CaCu5O6 in P3m1 was studied in PBE, where its magnetic moment per atom equals 0.25 μB/atom.

Fe3PtNi4 in P4/mmm (+1% uniaxial strain along [001], other dimensions held) was studied in PBEsol, where its magnetic moment per atom equals 1.42 μB/atom.

Within LAK, Mn2PtNi5 in P4/mmm is found to have a magnetic moment per atom of 1.39 μB/atom.

Within r2SCAN, LiMnO2 in Pmmn (+1.5% biaxial strain in the (010) plane, other dimensions held) is found to have a magnetic moment per atom of 0.00 μB/atom.

Within r2SCAN, Sr5Cr2SbO10 in I4/mmm is found to have a magnetic moment per atom of 0.00 μB/atom.

Within rev-vdW-DF2, WCrTe4 in P-6m2 (+1.2% biaxial strain in the (0001) plane) is found to have a magnetic moment per atom of 0.34 μB/atom.

Mg2LaMnAl2 in Cmcm was studied in PBE, where its magnetic moment per atom equals 0.55 μB/atom.

L12 TiCo3 was studied in rSCAN (remark: doubtful), where its magnetic moment per atom equals 0.69 μB/atom.

Co2SiO4 in Fd-3m (+0.8% biaxial strain in the (110) plane) was studied in PBEsol, where its magnetic moment per atom equals 0.86 μB/atom.

Within r2SCAN, Ca3FeGaO6 in R-3c is found to have a magnetic moment per atom of 0.00 μB/atom.

MnCoPtNi in Imma (-2% biaxial strain in the (001) plane) was studied in PBEsol, where its magnetic moment per atom equals 1.29 μB/atom.

Within LAK, a sheet of RuNiF6 (remark: not the ground state) is found to have a magnetic moment per atom of 0.50 μB/atom.

NaScFe2O4 in P4/mmm was studied in r2SCAN, where its magnetic moment per atom equals 0.87 μB/atom.

Within HSE06, Mo3CrN4 in C2/m (+1.5% uniaxial strain along [0001]) is found to have a magnetic moment per atom of 0.00 μB/atom.

Within vdW-DF-cx, MnFePt in I4mm is found to have a magnetic moment per atom of 0.00 μB/atom.

Within PBEsol, VOS in Pmn21 is found to have a magnetic moment per atom of 0.22 μB/atom.

Mn2Ni2N in Cmmm was studied in PBEsol, where its magnetic moment per atom equals 1.22 μB/atom.

CoNi2Pd in Cmmm was studied in PBE, where its magnetic moment per atom equals 0.86 μB/atom.

Within PBEsol, PbFe2O4 in Ama2 (remark: not the ground state) is found to have a magnetic moment per atom of 1.41 μB/atom.

Fe4Pt in R-3m was studied in PBE, where its magnetic moment per atom equals 2.27 μB/atom.

Within PW91, B2 TiAu in Pm-3m is found to have a magnetic moment per atom of 0.50 μB/atom.

VCr4SiC in Cmc21 was studied in PBE, where its magnetic moment per atom equals 0.00 μB/atom.

CoPdNi in P3m1 was studied in r2SCAN, where its magnetic moment per atom equals 1.00 μB/atom.

Within PBE, Hf2ZrMoO8 in P2 is found to have a magnetic moment per atom of 0.17 μB/atom.

IrCu in Pm-3m was studied in RPBE (remark: doubtful), where its magnetic moment per atom equals 0.36 μB/atom.

CoPd in P-6m2 was studied in r2SCAN, where its magnetic moment per atom equals 1.15 μB/atom. Experiment gives CoPd (Fm-3m) a saturation moment per atom of 1.16 μB (extrapolated to 0 K and infinite field, magnetic induction).

Within PBE+U, SrVF5 in C2/c is found to have a magnetic moment per atom of 0.00 μB/atom.

Within LDA (VWN)+U, CdNiCl4 in C2/m (+2.4% uniaxial strain along [010]) is found to have a magnetic moment per atom of 0.33 μB/atom.

Within PBE, Fe2Co3Ni3 in P-4m2 (-1.6% biaxial strain in the (001) plane) is found to have a magnetic moment per atom of 1.49 μB/atom.

Within LDA (VWN), RuPd2Co3Si3 in Amm2 is found to have a magnetic moment per atom of 0.00 μB/atom.

BaNi2Si2O7 in Cmcm was studied in r2SCAN, where its magnetic moment per atom equals 0.00 μB/atom.

Within r2SCAN, CoCu3AgCd3 in P4mm (remark: not the ground state) is found to have a magnetic moment per atom of 0.23 μB/atom.